Formula & Symmetry & System & Method & Remark & Incompressibility [GPa] & expt. \\
\hline
TiFeNi₂ & I4/mmm & cell parameters taken from TiFePt₂ & r2SCAN meta-GGA & doubtful & 64 & - \\
CsCl-type USb & - & - & r2SCAN meta-GGA & - & 81 & bulk modulus = 84 GPa (8-coordinate, high-pressure phase) \\